Simulation summary

[PET-MAD-S 1.6 (machine-learned potential)] Hf2As2Se (space group P-3m1): single-crystal elastic constant C11 = 80.19 GPa, single-crystal elastic constant C12 = 77.95 GPa, single-crystal elastic constant C13 = 50.66 GPa, single-crystal elastic constant C33 = 130.3 GPa, single-crystal elastic constant C44 = 15.78 GPa
[PET-OMat-S (machine-learned potential)] ZnLaRu2Ge2 (space group P4mm, #99): single-crystal elastic constant C11 = 178.8 GPa, single-crystal elastic constant C12 = 67.86 GPa, single-crystal elastic constant C13 = 51.39 GPa, single-crystal elastic constant C33 = 115.6 GPa, single-crystal elastic constant C44 = -0.72 GPa
[PET-MAD-S 1.6 (machine-learned potential)] PtRhB2 (space group I-4m2, #119) (remark: doubtful: the cell is unstable against strain in DFT): single-crystal elastic constant C11 = 311.9 GPa, single-crystal elastic constant C12 = 312.5 GPa, single-crystal elastic constant C13 = 102.6 GPa, single-crystal elastic constant C33 = 203.4 GPa, single-crystal elastic constant C44 = 23.62 GPa
[PET-MAD-S 1.6 (machine-learned potential)] CaZnO2 (space group P-4m2, #115) (remark: doubtful: the cell is unstable against strain in DFT): single-crystal elastic constant C11 = 170.9 GPa, single-crystal elastic constant C12 = 185.2 GPa, single-crystal elastic constant C13 = 76.67 GPa, single-crystal elastic constant C33 = 65.20 GPa, single-crystal elastic constant C44 = 20.82 GPa
[GGA-PBEsol] Sc2TaNbGe2 (space group P-4m2, #115) (remark: doubtful: the cell is unstable against strain in DFT): single-crystal elastic constant C11 = 119.7 GPa, single-crystal elastic constant C12 = 174.3 GPa, single-crystal elastic constant C13 = 73.67 GPa, single-crystal elastic constant C33 = 248.8 GPa, single-crystal elastic constant C44 = 65.63 GPa
[HISS] K2CdSnBi2 (space group P3m1, #156): single-crystal elastic constant C11 = 43.44 GPa, single-crystal elastic constant C12 = 19.59 GPa, single-crystal elastic constant C13 = 7.32 GPa, single-crystal elastic constant C33 = 25.62 GPa, single-crystal elastic constant C44 = 0.15 GPa
[SevenNet-0 (machine-learned potential)] ZrTi3O2S2 (space group P3m1, #156) (remark: doubtful: it relaxed to a cell whose proportions differ from the given one's by over 8%): single-crystal elastic constant C11 = 146.0 GPa, single-crystal elastic constant C12 = 121.6 GPa, single-crystal elastic constant C13 = 154.4 GPa, single-crystal elastic constant C33 = 220.2 GPa, single-crystal elastic constant C44 = 11.04 GPa
[GGA-PBEsol] GaZrCN (space group R3m, #160) (remark: doubtful: the cell is unstable against strain in DFT): single-crystal elastic constant C11 = 283.6 GPa, single-crystal elastic constant C12 = 8.96 GPa, single-crystal elastic constant C13 = -34.88 GPa, single-crystal elastic constant C33 = 89.57 GPa, single-crystal elastic constant C44 = -82.81 GPa
[PET-MAD-S 1.6 (machine-learned potential)] LaZn4Pd (space group F-43m, #216) (remark: doubtful: the cell is unstable against strain in DFT): single-crystal elastic constant C11 = 75.52 GPa, single-crystal elastic constant C12 = 80.63 GPa, single-crystal elastic constant C44 = -5.48 GPa
[MACE-MPA-0 (machine-learned potential)] Ag2AuTlTiSe4 (space group P-42m, #111): single-crystal elastic constant C11 = 40.39 GPa, single-crystal elastic constant C12 = 27.18 GPa, single-crystal elastic constant C13 = 27.46 GPa, single-crystal elastic constant C33 = 41.07 GPa, single-crystal elastic constant C44 = -10.07 GPa
[PET-OMAD-S (machine-learned potential)] Li3Te2 (space group P-3m1, #164): single-crystal elastic constant C11 = 42.40 GPa, single-crystal elastic constant C12 = 23.21 GPa, single-crystal elastic constant C13 = 20.11 GPa, single-crystal elastic constant C33 = 31.07 GPa, single-crystal elastic constant C44 = -5.55 GPa
[GGA-PBEsol] KCl2F (space group P4/mmm, #123): single-crystal elastic constant C11 = 35.17 GPa, single-crystal elastic constant C12 = 11.18 GPa, single-crystal elastic constant C13 = 6.25 GPa, single-crystal elastic constant C33 = 92.01 GPa, single-crystal elastic constant C44 = -1.23 GPa
[PET-OMAD-S (machine-learned potential)] Cd5Cu (space group P4/mmm, #123): single-crystal elastic constant C11 = 79.57 GPa, single-crystal elastic constant C12 = 65.90 GPa, single-crystal elastic constant C13 = 60.36 GPa, single-crystal elastic constant C33 = 72.63 GPa, single-crystal elastic constant C44 = -1.64 GPa
[PET-OMat-S (machine-learned potential)] NaRhS2 (space group R-3m, #166): single-crystal elastic constant C11 = 100.1 GPa, single-crystal elastic constant C12 = 35.69 GPa, single-crystal elastic constant C13 = 35.93 GPa, single-crystal elastic constant C33 = 142.1 GPa, single-crystal elastic constant C44 = -4.73 GPa
[DFT-LDA] AuPd4 (space group I4/mmm, #139) (remark: doubtful: the cell is unstable against strain in DFT): single-crystal elastic constant C11 = 211.8 GPa, single-crystal elastic constant C12 = 236.3 GPa, single-crystal elastic constant C13 = 206.8 GPa, single-crystal elastic constant C33 = 258.9 GPa, single-crystal elastic constant C44 = 94.63 GPa
[PET-MAD-S 1.6 (machine-learned potential)] LiBrF6 (space group R-3m, #166): single-crystal elastic constant C11 = 8.07 GPa, single-crystal elastic constant C12 = 9.48 GPa, single-crystal elastic constant C13 = 11.92 GPa, single-crystal elastic constant C33 = 73.15 GPa, single-crystal elastic constant C44 = 7.36 GPa
[MACE-MPA-0+D3(BJ) (machine-learned potential)] V2W2O11 (space group R-3m): single-crystal elastic constant C11 = 136.1 GPa, single-crystal elastic constant C12 = 76.96 GPa, single-crystal elastic constant C13 = 39.26 GPa, single-crystal elastic constant C33 = 70.22 GPa, single-crystal elastic constant C44 = -4.53 GPa
[PET-OMat-S (machine-learned potential)] Mg3ZrPt4 (space group Im-3m): single-crystal elastic constant C11 = 115.8 GPa, single-crystal elastic constant C12 = 128.4 GPa, single-crystal elastic constant C44 = 62.54 GPa
[CHGNet 0.3.0 (machine-learned potential)] Cs3WO3F3 (space group R3): single-crystal elastic constant C11 = 26.63 GPa, single-crystal elastic constant C12 = 27.92 GPa, single-crystal elastic constant C13 = 18.55 GPa, single-crystal elastic constant C33 = 24.56 GPa, single-crystal elastic constant C44 = 3.25 GPa
[GGA-PBEsol] MnGa2 (space group P6/mmm) (remark: doubtful: the cell is unstable against strain in DFT): single-crystal elastic constant C11 = 96.56 GPa, single-crystal elastic constant C12 = 118.0 GPa, single-crystal elastic constant C13 = 52.14 GPa, single-crystal elastic constant C33 = 124.1 GPa, single-crystal elastic constant C44 = -15.44 GPa
[GGA-PBEsol] In2CH2 (space group P-3m1, #164): single-crystal elastic constant C11 = 113.9 GPa, single-crystal elastic constant C12 = 30.87 GPa, single-crystal elastic constant C13 = 0.74 GPa, single-crystal elastic constant C33 = 8.60 GPa, single-crystal elastic constant C44 = -0.53 GPa
[SevenNet-0 (machine-learned potential)] Au3GeBi2 (space group I4/mmm, #139) (remark: doubtful: it relaxed to a cell whose proportions differ from the given one's by over 8%): single-crystal elastic constant C11 = 64.34 GPa, single-crystal elastic constant C12 = 67.72 GPa, single-crystal elastic constant C13 = 71.95 GPa, single-crystal elastic constant C33 = 111.2 GPa, single-crystal elastic constant C44 = -30.38 GPa
[SevenNet-l3i5 (machine-learned potential)] Rh3Ag2Sb (space group P-3m1, #164): single-crystal elastic constant C11 = 241.2 GPa, single-crystal elastic constant C12 = 143.7 GPa, single-crystal elastic constant C13 = 98.94 GPa, single-crystal elastic constant C33 = 287.1 GPa, single-crystal elastic constant C44 = 25.36 GPa
[SevenNet-l3i5 (machine-learned potential)] NiAuSn4 (space group P4/mmm, #123): single-crystal elastic constant C11 = 81.96 GPa, single-crystal elastic constant C12 = 63.75 GPa, single-crystal elastic constant C13 = 45.38 GPa, single-crystal elastic constant C33 = 69.13 GPa, single-crystal elastic constant C44 = -3.94 GPa
[SevenNet-0 (machine-learned potential)] Ag2HgSiO4 (space group I-42m): single-crystal elastic constant C11 = 105.6 GPa, single-crystal elastic constant C12 = 86.05 GPa, single-crystal elastic constant C13 = 78.07 GPa, single-crystal elastic constant C33 = 120.8 GPa, single-crystal elastic constant C44 = -29.02 GPa
[PET-OMAD-S (machine-learned potential)] Au3Ge (space group Pm-3m, #221): single-crystal elastic constant C11 = 106.9 GPa, single-crystal elastic constant C12 = 113.6 GPa, single-crystal elastic constant C44 = -14.05 GPa
[PET-OMat-S+D3(BJ) (machine-learned potential)] KCs2P (space group Fm-3m, #225): single-crystal elastic constant C11 = 11.89 GPa, single-crystal elastic constant C12 = 14.33 GPa, single-crystal elastic constant C44 = 12.18 GPa
[GGA-PBEsol] α-magnesium dihydride (space group P4_2/mnm, #136), under an applied pressure of 4.5 GPa: single-crystal elastic constant C11 = 19.67 GPa, single-crystal elastic constant C12 = 122.0 GPa, single-crystal elastic constant C13 = 45.47 GPa, single-crystal elastic constant C33 = 156.6 GPa, single-crystal elastic constant C44 = 41.27 GPa
[PET-OMAD-S (machine-learned potential)] ordered AgIn1.5Al1.5 (space group R32, #155): single-crystal elastic constant C11 = 24.80 GPa, single-crystal elastic constant C12 = 93.38 GPa, single-crystal elastic constant C13 = 56.55 GPa, single-crystal elastic constant C33 = 79.33 GPa, single-crystal elastic constant C44 = -22.74 GPa
[MACE-MPA-0 (machine-learned potential)] Al3Co4Si4 (space group I-43m, #217) (remark: doubtful: the cell is unstable against strain in DFT): single-crystal elastic constant C11 = -99.04 GPa, single-crystal elastic constant C12 = 259.3 GPa, single-crystal elastic constant C44 = 3.46 GPa
[DFT-LDA] ZnIn2GeO6 (space group P-3m1, #164): single-crystal elastic constant C11 = 178.3 GPa, single-crystal elastic constant C12 = 118.5 GPa, single-crystal elastic constant C13 = 68.62 GPa, single-crystal elastic constant C33 = 88.13 GPa, single-crystal elastic constant C44 = -2.12 GPa
[GGA-PBEsol] TaWGe (space group P4/nmm) (remark: doubtful: the cell is unstable against strain in DFT): single-crystal elastic constant C11 = 215.5 GPa, single-crystal elastic constant C12 = 300.1 GPa, single-crystal elastic constant C13 = 145.1 GPa, single-crystal elastic constant C33 = 439.5 GPa, single-crystal elastic constant C44 = 52.79 GPa